monoclinic W2CuTmO8 [P2/c, No. 13] by r2SCAN → energy of formation -2.49 eV per atom
trigonal CaSb4Te7 [P-3m1, No. 164] by r2SCAN+rVV10 → energy of formation -0.41 eV per atom
alpha-cristobalite GeO2 [P41212] by r2SCAN → energy of formation -1.75 eV per atom [expt.: GeO2 (hexagonal, P3121): formation enthalpy = -551 kJ/mol, or -1.904 eV/atom (298 K)]
rhombohedral TiHf12N7 [R-3, No. 148] by r2SCAN → energy of formation -1.32 eV per atom
monoclinic In2GeI8 [C2/m, No. 12] by r2SCAN+rVV10 → energy of formation -0.50 eV per atom
tetragonal Pt5CoFe2 [P4/mmm, No. 123] by r2SCAN → energy of formation -0.29 eV per atom
orthorhombic WInO4 [Cmmm, No. 65] by r2SCAN → energy of formation -2.03 eV per atom
chalcopyrite zinc germanium diarsenide by r2SCAN → energy of formation -0.23 eV per atom [expt.: formation enthalpy = -73.2 kJ/mol]
Zr2TlC [P63/mmc] by r2SCAN → energy of formation -0.75 eV per atom
monoclinic Y2Te4O11 [C2/c, No. 15] by r2SCAN → energy of formation -2.00 eV per atom
Ag4Zn7In4SnTe16 [P1], no spin by HSEsol → energy of formation -0.42 eV per atom
AlTa4C3 MAX phase by r2SCAN → energy of formation -0.65 eV per atom
tetragonal Zn2GeTe4 [I-42m, No. 121] by HSE06+D3 → energy of formation -0.29 eV per atom
cubic Ru6U2B [Fm-3m, No. 225] by r2SCAN → energy of formation -0.46 eV per atom
RbYS4 [P4/nbm] by r2SCAN+rVV10 → energy of formation -1.46 eV per atom
triclinic Bi16O40S7Se [P1, No. 1] by HSE06 → energy of formation -1.16 eV per atom